Calculated properties

| Crystal | Symmetry | Method | Result | experimental value |
|---|---|---|---|---|
| cadmium phosphite (CdHPO<sub>3</sub>) | R-3 | r2SCAN meta-GGA | energy separation between the two highest valence bands 0.00 eV | - |
| C<sub>16</sub>H<sub>13</sub>BF<sub>2</sub>O<sub>3</sub> | P-1 | r2SCAN+rVV10 | electron effective mass for density of states calculations 6.6 m0; electron effective density of states (Nc) at room temperature 4.3e+20 per cm³; ΔE to next CB 0.39 eV; hole effective mass m<sub>p</sub>* 6.7 m0; m*<sub>DOS</sub>,h 7.1 m0; effective valence band density of states (300 K) 4.8e+20 per cm³ | - |
| K3NpO4(OH)2·2H2O | P21/c | r2SCAN meta-GGA | electron effective mass for density of states calculations 48 m0; electron effective density of states (Nc) at room temperature 8.3e+21 per cm³; ΔE to next CB 0.00 eV; hole effective mass m<sub>p</sub>* 6.2 m0; m*<sub>DOS</sub>,h 5.3 m0; effective valence band density of states (300 K) 3e+20 per cm³ | - |
| Rb<sub>3</sub>FeBr<sub>5</sub> | Ibam | r2SCAN+U+rVV10 | electron effective mass for density of states calculations 22 m0; electron effective density of states (Nc) at room temperature 2.6e+21 per cm³; energy of the next same-spin conduction band above the lowest conduction band 0.25 eV; hole effective mass m<sub>p</sub>* 48 m0; m*<sub>DOS</sub>,h 18 m0; effective valence band density of states (300 K) 1.9e+21 per cm³ | - |
| C3H2O4 | P41212 | r2SCAN+rVV10 | energy separation between the two highest valence bands 0.00 eV | - |
| ferric orthophosphate (FePO<sub>4</sub>) | Pc | r2SCAN+U | E_above_hull 34 meV per atom; ρ 2.66 g/cc | FePO4 (α, trigonal, P3121): density = 3.02 g/cm³ |
| Sc<sub>5</sub>Zr<sub>4</sub> | I4/mmm | r2SCAN meta-GGA | n(Sc 3d) per atom summed over filled states 1.8; Sc 3d-band center vs. E<sub>F</sub> (occupied states) -1.07 eV; n(Zr 4d) per atom summed over filled states 3.3; Zr 4d-band center vs. E<sub>F</sub> (occupied states) -1.13 eV | - |
| Zr<sub>3</sub>ZnAl | Cmcm | r2SCAN meta-GGA | Zr–Al nearest-neighbor distance 2.92 Å; Zr–Zn nearest-neighbor distance 2.92 Å | - |
| CsKBaCdBi<sub>2</sub> | Pmc2<sub>1</sub> | r2SCAN+rVV10 | EFG V<sub>zz</sub> (Cd) -3.38 ×10²¹ V/m²; quadrupole asymmetry parameter for cadmium 0.60 | - |
| BaGe<sub>2</sub>P<sub>2</sub> | P4<sub>2</sub>mc | r2SCAN meta-GGA | first-order pressure coefficient of the electronic gap -3.2 meV/GPa; computed slope of E<sub>g</sub> versus the natural logarithm of volume 0.17 eV; computed volume deformation potential of the minimum direct band gap 2.12 eV; bulk modulus 53.8 GPa | - |
| Y2Pd5Au | Pbam | r2SCAN meta-GGA | mean Y Bader volume 13.2 Å^3; mean Pd Bader volume 18.5 Å^3; mean Au Bader volume 20.6 Å^3 | - |
| Ba<sub>4</sub>SrAu | P2<sub>1</sub>/m | r2SCAN meta-GGA | net spin moment μ<sub>S</sub> from a spin-orbit calculation 0.64 μB per formula unit | - |
| CsRbSiTe2S | C2/m | r2SCAN+rVV10 | hole mass along the b-axis 0.90 m0; hole mass 9° off the ab-plane normal 2.1 m0; hole effective mass at 9° from the a axis 5.3 m0 | - |
| YAgP<sub>2</sub>S<sub>6</sub> | P-31c | r2SCAN + spin-orbit coupling | SOC-induced valence-band spin splitting 0.00 meV; spin-splitting coefficient α<sub>VB</sub> 0.00 eV Å; SOC-induced conduction-band spin splitting 0.00 meV; spin-splitting parameter α of the conduction band 0.00 eV Å | - |
| RbCuHfSe2S | Cmcm | r2SCAN + spin-orbit coupling | SOC-induced valence-band spin splitting 0.00 meV; spin-splitting coefficient α<sub>VB</sub> 0.00 eV Å; SOC-induced conduction-band spin splitting 0.00 meV; spin-splitting parameter α of the conduction band 0.00 eV Å | - |
| NbNiRhIn | F-43m | r2SCAN meta-GGA | magnetic moment at the Nb site 0.25 Bohr magnetons; magnetic moment at the Ni site 0.55 Bohr magnetons; magnetic moment at the Rh site 0.10 Bohr magnetons | - |
| BaNiCuGa | R3m | r2SCAN meta-GGA | bulk modulus B<sub>0</sub> 62 GPa | - |
| Y<sub>6</sub>Fe<sub>2</sub>Bi | Immm | r2SCAN meta-GGA | n(Y 4d) per atom summed over filled states 2.1; Y 4d-band center vs. E<sub>F</sub> (occupied states) -1.48 eV; n(Fe 3d) per atom summed over filled states 6.8; Fe 3d-band center vs. E<sub>F</sub> (occupied states) -2.25 eV; n(Bi 6s) per atom summed over filled states 1.6; Bi 6s-band center vs. E<sub>F</sub> (occupied states) -11.48 eV | - |
| SrSb<sub>2</sub>O<sub>4</sub> | C2/m | r2SCAN+rVV10 | mean Sr Bader volume 16.8 Å^3; mean Sb Bader volume 23.6 Å^3; mean O Bader volume 15.5 Å^3 | - |
| Hf3NiRhAuAl3 | P-6 | r2SCAN meta-GGA | real part of the relative permittivity at 633 nm 2.6; dielectric loss factor ε″ at 633 nm wavelength 26 | - |
| Hf<sub>2</sub>Zn<sub>3</sub>In<sub>3</sub> | Pmmm | r2SCAN meta-GGA | mean Hf Bader volume 16.2 Å^3; mean Zn Bader volume 17.3 Å^3; mean In Bader volume 21.8 Å^3 | - |
| Li<sub>3</sub>Mn<sub>2</sub>Br<sub>8</sub> | C2/m | r2SCAN+U+rVV10 | computed total gap width in the non-metallic spin channel 4.57 eV | - |
| K<sub>2</sub>CeCuCl<sub>8</sub> | P-1 | r2SCAN+U+rVV10 | size of the Cu NMR quadrupolar coupling C<sub>Q</sub> 65.6 MHz; maximum copper nuclear quadrupole resonance (NQR) frequency 32.8 MHz | - |
| KAc<sub>2</sub>AlO<sub>5</sub> | I4/mcm | r2SCAN meta-GGA | average partial charge on potassium by Bader partitioning 0.83 e; average partial charge on aluminum by Bader partitioning 2.53 e; average partial charge on actinium by Bader partitioning 2.24 e; average partial charge on oxygen by Bader partitioning -1.57 e | - |